First-principles data

## PbInO5As in C2/c, No. 15
DFT-r2SCAN results
energy separation between the two highest valence bands: 0.01 eV

## RhTl2Li3O6 in C2/m, No. 12
DFT-r2SCAN results
energy separation between the two highest valence bands: 0.02 eV

## monoclinic lanthanum dititanate
DFT-r2SCAN results
energy separation between the two highest valence bands: 0.00 eV

## α-potassium acid fluoride in I4/mcm, No. 140
DFT-r2SCAN results
energy separation between the two highest valence bands: 0.02 eV